{"compound": "GeRu2Ta", "space_group": "#139", "method": "r2SCAN meta-GGA", "ruthenium electric field gradient (V_zz) [×10²¹ V/m²]": -0.07, "quadrupole asymmetry parameter for ruthenium": 0.00, "absolute value of eQV_zz/h at the ruthenium nucleus [MHz]": 0.825, "Ru NQR frequency ν_NQR (highest line) [MHz]": 0.247, "tantalum electric field gradient (V_zz) [×10²¹ V/m²]": -0.47, "quadrupole asymmetry parameter for tantalum": 0.00}
{"compound": "SrMo2Si2C", "space_group": "P4/mmm", "method": "r2SCAN meta-GGA", "strontium electric field gradient (V_zz) [×10²¹ V/m²]": -5.94, "quadrupole asymmetry parameter for strontium": 0.00, "absolute value of eQV_zz/h at the strontium nucleus [MHz]": 43.8, "Sr NQR frequency ν_NQR (highest line) [MHz]": 7.31, "molybdenum electric field gradient (V_zz) [×10²¹ V/m²]": 17.3, "quadrupole asymmetry parameter for molybdenum": 0.45}
{"compound": "La8RhSb2", "space_group": "#12", "method": "r2SCAN meta-GGA", "rhodium electric field gradient (V_zz) [×10²¹ V/m²]": -3.98, "quadrupole asymmetry parameter for rhodium": 0.29, "antimony electric field gradient (V_zz) [×10²¹ V/m²]": -3.87, "quadrupole asymmetry parameter for antimony": 0.63, "absolute value of eQV_zz/h at the antimony nucleus [MHz]": 50.8, "Sb NQR frequency ν_NQR (highest line) [MHz]": 14.3}
{"compound": "AsCuSbTe", "space_group": "#166", "method": "r2SCAN+rVV10", "copper electric field gradient (V_zz) [×10²¹ V/m²]": 1.48, "quadrupole asymmetry parameter for copper": 0.00, "absolute value of eQV_zz/h at the copper nucleus [MHz]": 7.86, "Cu NQR frequency ν_NQR (highest line) [MHz]": 3.93, "antimony electric field gradient (V_zz) [×10²¹ V/m²]": -12.8, "quadrupole asymmetry parameter for antimony": 0.00}